First-principles data

Q: What does r2SCAN meta-GGA give for Ga3NBi2 [P4/mmm, no. 123]?
A: The ΔEf is 0.62 eV atom⁻¹.

Task: estimate the WC result for MnNi6Zn [P-6m2] (remark: doubtful: it includes the strain energy of another functional's geometry).
Answer: ΔEf -0.10 eV atom⁻¹

Q: What does HSE12 give for Pt7Ni5 [Pmm2] (-2% biaxial strain in the (010) plane)?
A: The density of states within about 0.4 eV of the Fermi energy is 0.298 states/eV per atom, the spin polarization around the Fermi energy is -7.62 % and the largest on-site spin moment is 1.413 μB.

Task: estimate the DFT (PBEsol) result for Ir3Ni2 [I4/mmm, no. 139].
Answer: density of states within about 0.2 eV of the Fermi energy 1.326 states/eV per atom

Q: What does DFT-LDA give for Rb2In2PbSn [P4mm] (remark: doubtful)?
A: The density of states within about 0.2 eV of the Fermi energy is 0.234 states/eV per atom.

Task: estimate the MVS result for C4H8CuN2O4 [P21/c].
Answer: magnetic moment per atom 0.05 μ_B/atom

Q: What does DFT (PBEsol) give for Ba2CuFeO3S [P4/nmm] (-2.4% biaxial strain in the (100) plane)?
A: The V/N is 15.5 Å³ per atom.

Task: estimate the HSEsol result for Hf2S2TeSe [Pmc21].
Answer: computed minimum vertical band gap 0.506 eV